Calculated properties

r²SCAN+rVV10 run on free-standing (100)-cut membrane of rutile-structured SnO2 (P42/mnm) comprising 2 cationic layers, bare (remark: not checked against measurements) finished: γ_surf (mean of both faces) = 1.65 J m-2, relative energy with respect to the bulk rutile phase (P42/mnm) = 1563.2 meV per cation, magnitude of the vacuum-level offset between the two faces = 0.00 eV
RPBE//r²SCAN+rVV10 run on clean Si0.5Ge0.5(001)-(2×1) surface, pseudomorphically strained to Si (−2.0% strain), reaction PH3(g) → PH2* + H* (dissociative adsorption) at the two atoms of one dimer (bare Si and bare Si), 2.36 nm² cell (remark: r2SCAN+rVV10 missed its lab check on barriers; one random arrangement of the alloy) finished: surface reaction barrier from the adsorbed reactant, E_act = 0.83 eV, ΔE‡ measured from the infinitely separated reactants = 0.10 eV, backward reaction barrier = 1.71 eV
scalar-relativistic r²SCAN run on technetium–gold neutral-atom pair in isolation, lowest electronic state found, relative to the separate atoms (remark: not checked against measurements; r2SCAN's free Tc atom has a configuration that isn't the lowest in CCSD(T)) finished: interaction potential at an internuclear distance of 1.8 Å = 5.156 eV, interaction potential at an internuclear distance of 2 Å = 0.091 eV, interaction potential at an internuclear distance of 2.2 Å = -2.048 eV
optB88-vdW//rev-vdW-DF2 run on the reaction SiH4* → SiH3* + H* on Mo(110) precovered with 7.1 F per nm², 1.12 nm² cell (remark: not checked against measurements; the layer rearranges into a higher form than its reference, and a lower one may exist; an adsorbed state may be short-lived; it may split as it lands) finished: surface reaction energy ΔE, each adsorbate in its own cell = -0.21 eV
B2GP-PLYP-D3(BJ)//ωB97X-D3(BJ) run on O⁺ fragment ion production via e⁻ + GeO(OH)2 → Ge(OH)2 + O⁺ + 2e⁻ in the gas phase (remark: not checked against measurements) finished: Eth (thermochemical, 0 K) = 17.15 eV
optB88-vdW//rev-vdW-DF2 run on the reaction Ru(CH2CHCHCH2)(CO)* → Ru(CH2CHCHCH2)* + CO* on Ru(0001) (remark: this method puts whole depositions too far uphill) finished: surface reaction energy ΔE, each adsorbate in its own cell = 0.16 eV
ωB97M-V//PBE0-D3(BJ) run on gas-phase reaction Al(C2H5)2(EtCp) → AlH(C2H5)(EtCp) + C2H4 (remark: this method missed its lab check on main-group barriers) finished: enthalpy barrier at 298 K for one step = 165.4 kJ/mol
LDA on r²SCAN+rVV10 geometries run on freestanding (110)-oriented tetragonal Hf0.5Zr0.5O2 (P42/nmc) thin film with a thickness of 3 cation layers, indexed on a 3.6 × 3.6 × 5.2 Å cell, Hf and Zr in alternate planes, bare (remark: not checked against measurements; the film left that phase as it relaxed, and what it became depends on the search) finished: surface excess energy per unit area relative to the parent crystal, averaged over both sides = 1.653 J m-2, ΔE_tot w.r.t. the bulk P21/c phase = 986.6 meV per cation, magnitude of the vacuum-level offset between the two faces = 0.01 eV
rev-vdW-DF2 run on elementary step BH3* + Cl* → BH2* + HCl* on Ni(111) (remark: not checked against measurements) finished: surface reaction energy ΔE, each adsorbate in its own cell = 1.62 eV
r2SCAN run on amorphous InGaZnO4 of low density (5.53 g/cm³), O atom (bonded to 2 In and 1 Ga; 3.70 Å from the defect) at an O vacancy (charge 0; the missing O was bonded to 2 In and 1 Ga; nearest metals In at 1.9 Å, In at 2.0 Å, Ga at 2.9 Å, Zn at 3.9 Å and Zn at 4.0 Å) (remark: not checked against measurements; a learned potential made the glass; with the core hole its sign may differ) finished: initial-state O 1s binding energy relative to the average for oxygen in the defect-free film = -0.24 eV, defect-induced initial-state shift in the O 1s binding energy of the same atom = -0.33 eV
a collision-limit estimate on r²SCAN-D4//PBE0-D3(BJ) run on gas-phase reaction B(tBu)3 → B(tBu)2 + tBu (remark: not checked against measurements) finished: log10 k∞ (s⁻¹), upper bound, 200 °C = -6.9, log10 k∞ (s⁻¹), upper bound, 300 °C = -1.9, log10 k∞ (s⁻¹), upper bound, 400 °C = 1.7
ωB97M-V//ωB97X-D3(BJ) run on the gas-phase oxygen transfer RhCl(CO) + N2O → RhOCl(CO) + N2 (remark: this method missed its lab check on transition metals' reaction enthalpies) finished: ΔH of reaction at 298 K = -122.1 kJ/mol, Gibbs free energy of the products relative to the reactants at 100 °C and 1 bar = -130.0 kJ/mol, Gibbs free energy of the products relative to the reactants at 200 °C and 1 bar = -132.5 kJ/mol, Gibbs free energy of the products relative to the reactants at 300 °C and 1 bar = -135.1 kJ/mol, Gibbs free energy of the products relative to the reactants at 400 °C and 1 bar = -137.8 kJ/mol
HISS run on N on O's site in amorphous Ga-Zn oxide (Ga:Zn = 2:1), at an O site originally bonded to Ga at 1.84 Å, Ga at 1.88 Å, Zn at 1.96 Å (remark: a learned potential made the glass; not checked against measurements, and a related check on crystals missed; a single hole may be bound too weakly; one site in one model) finished: correlation energy U including structural relaxation = 0.03 eV
r2SCAN run on hafnon (HfSiO4), P_Si-H_i pair, charge 0, Cs symmetry, atom: the defect's H, with 1 P as neighbours finished: highest single-atom vibrational wavenumber with all other atoms frozen = 2590 1/cm, second-highest vibrational wavenumber from the single-atom partial Hessian (all other atoms frozen) = 1497 1/cm, lowest principal Einstein frequency of the atom with the rest of the lattice held fixed = 1052 1/cm
DD-PBE0 on HSE06 geometries run on low quartz (SiO2), Cu_i defect, charge 0, spin 1/2, about C2 symmetry, nucleus: Cu with 2 O at 2.15 to 2.16 Å and 1 Si at 2.33 Å, part of the defect and with the most spin (remark: transition-metal guests' couplings missed their lab check; this charge is never the stable one; much of the isotropic part may be the PAW potential's error; the orbital term is left out, and may be large) finished: Fermi contact contribution to the ⁶³Cu hyperfine coupling = 3676 MHz
r²SCAN+rVV10 with spin–orbit coupling run on a vacancy of Se beside a vacancy of Se across the layer in free-standing monolayer SnSe (puckered) (remark: an unsure charge correction; such values missed their lab check) finished: transition level (+2/0) above Ev = 0.23 eV, transition level (+2/0) below Ec = 1.07 eV, ε(+2/0) − E_vac = -4.41 eV
HSE06 on r²SCAN+rVV10 geometries run on P21/c HfO2 with 12.5% of the cations replaced by Al and 12.5% by Nb, stress-free, one quasi-random Hf24Al4Nb4O64 cell (remark: not checked against measurements) finished: ΔE_HOMO relative to the polar Pca2_1 phase, aligned at the anions = 0.05 eV, lowest unoccupied level relative to that of the polar Pca21 phase, aligned at the anions = -0.19 eV
r2SCAN run on RhSi (Pnma, orthorhombic), isolated [010] nanowire with a diameter of 0.47 nm, made, 4 atoms per repeat, as Rh2Si2, 300 K, current along the wire (remark: not checked against measurements; very sensitive to the Fermi level) finished: ballistic conductance Gb = 1.71 G₀, Sharvin conductance per unit area = 0.751 ×10¹⁵ S/m², specific ballistic conductance (G/A) divided by its bulk value = 1.99, CRTA conductivity divided by the bulk value at identical τ = 1.65
harmonic transition-state theory on RPBE//rev-vdW-DF2 run on surface decomposition of CH3C(CH2)CH3* to CH3C(CH2)CH2* + H* on the Si termination of tetragonal-phase WSi2(112) finished: 200 °C forward rate constant, log10(k/s⁻¹) = 10.0, 300 °C forward rate constant, log10(k/s⁻¹) = 10.7, 400 °C forward rate constant, log10(k/s⁻¹) = 11.2, 300 °C reverse rate constant per site at unit coverages, log10(k/s⁻¹) = 7.3, log10 of the reaction probability per gas-surface collision at 300 °C = -5.2
r²SCAN+rVV10 run on a free-standing (101) film of 8 cation layers cut from polar orthorhombic (Pca21) HfO2, polar axis c, with 1 × (O replaced by N on the positive face and O replaced by F on the negative face) per 36 Å² cell (remark: not checked against measurements) finished: out-of-plane distance between metal-ion layers 7 and 8, numbered from the positively poled face = 1.641 Å
r²SCAN+rVV10 run on porous organosilicate glass (SiCOH) with two methyl groups to three Si (modelled as Si27C18O45H54), reaction Si-O + H2 → Si-H + H-O of one molecule with one Si-O bond, at one 1.62 Å bond picked as typical, with the attacked Si bonded to 3 O and 1 C, and the leaving O to 2 Si at an angle of 139° to the bond (remark: this method missed its lab check on reaction energies; the glass is a bond-switching model) finished: ΔG_rxn (25 °C, each gas at 1 bar) = 1.82 eV, ΔG_rxn (400 °C, each gas at 1 bar) = 2.27 eV, ΔG_rxn (900 °C, each gas at 1 bar) = 2.88 eV
transition-state theory on HSE06-D3(BJ)//r²SCAN+rVV10 run on a-Si2N2O (NH2: 1.7 nm⁻², OH: 3.4 nm⁻², NH: 3.4 nm⁻²), bis(ethylcyclopentadienyl)ruthenium adsorbed, 1.18 nm² cell, gas at 10 Pa (remark: not checked against measurements; one patch of a glass that a learned potential made; the slab has a lower form) finished: log10 of the equilibrium fractional coverage by the intact molecule at 250 °C, ignoring reactions = -4.3
transition-state theory on rev-vdW-DF2//r²SCAN+rVV10 run on Si(111), with one OH on each top Si atom, etch step (*Si)3Si(OH) + HF(g) → (*Si)3SiF + H2O(g) (HF replacing OH), 1.15 nm² cell (remark: r2SCAN+rVV10 missed its lab check on barriers) finished: log10 of the rate per empty site in s⁻¹ for gas-phase reactant at 1 Torr crossing the barrier at 250 °C = 1.2, log10 of the rate per empty site in s⁻¹ for gas-phase reactant at 1 Torr crossing the barrier at 600 °C = 1.4, log10 k (k in s⁻¹) at 25 °C, starting from the adsorbed state = -0.7, log10 k (k in s⁻¹) at 250 °C, starting from the adsorbed state = 4.9, log10 k (k in s⁻¹) at 600 °C, starting from the adsorbed state = 7.9
scalar-relativistic r²SCAN run on cobalt–rubidium neutral-atom pair in isolation, lowest electronic state found, classical scattering by the repulsive part of the potential, Co striking Rb at rest, by laboratory energy (remark: not checked against measurements) finished: Sn(E = 169 eV) = 300 eV Å², Sn(E = 507 eV) = 575 eV Å², Sn(E = 1690 eV) = 1080 eV Å², Sn(E = 5069 eV) = 1660 eV Å²